Task: estimate the HSE06 ΔSCF on r2SCAN geometries result for a Zn atom (neighbours O at 1.92, 2.10 and 2.11 Å; H at 1.58 Å; nearest metal Ga at 2.94 Å; 1.58 Å from the defect) at an O vacancy holding one H (charge -1; as H on metal; the missing O was bonded to 1 Ga and 3 Zn; nearest metals Zn at 2.0 Å, Ga at 2.0 Å, In at 2.1 Å, Zn at 2.8 Å and Ga at 2.9 Å) in a-InGaZnO4 (cooling rate 3 K/ps) (remark: not checked against measurements; a learned potential made the glass; metals trap two of the electrons, and in HSE06 such forms are almost never as stable as charge +1; without the cell's charged background, about 0.2 eV higher per unit of positive charge).
Answer: core-electron binding energy shift ΔCEBE of Zn 2p from the Zn mean in the defect-free film 0.18 eV